Task: estimate the PET-MAD-S 1.6+D3(BJ) (machine-learned potential) result for In5P3As2 [R3m, rhombohedral] (remark: without LO-TO splitting).
Answer: highest zone-center phonon frequency 334 cm⁻¹

Task: estimate the PET-OMat-S (machine-learned potential) result for InGaSb2 [P3m1, trigonal] (remark: without LO-TO splitting).
Answer: highest zone-center phonon frequency 189 cm⁻¹

Q: What does MACE-MPA-0 (machine-learned potential) give for anti-Ruddlesden-Popper Sr4Sb2O [I4/mmm, tetragonal] (remark: without LO-TO splitting)?
A: The highest zone-center phonon frequency is 258 cm⁻¹.

Q: What does PET-MAD-S 1.6 (machine-learned potential) give for PdPb2Sn2 [P2/c, monoclinic] (remark: without LO-TO splitting)?
A: The highest zone-center phonon frequency is 142 cm⁻¹.

Task: estimate the SevenNet-l3i5 (machine-learned potential) result for Mg4ZnO5 [Immm] (remark: without LO-TO splitting).
Answer: highest zone-center phonon frequency 583 cm⁻¹

Task: estimate the PBEsol result for LiAg2Cd [P4/mmm] (remark: without LO-TO splitting).
Answer: highest zone-center phonon frequency 363 cm⁻¹

Q: What does EAM (force field) give for TiCu [Pnma] (remark: doubtful: it relaxed to a cell whose proportions differ from the given one's by over 8%; without LO-TO splitting)?
A: The highest zone-center phonon frequency is 292 cm⁻¹.

Q: What does PBEsol give for Ga3Al2NP4 [R3m] (remark: without LO-TO splitting)?
A: The highest zone-center phonon frequency is 682 cm⁻¹.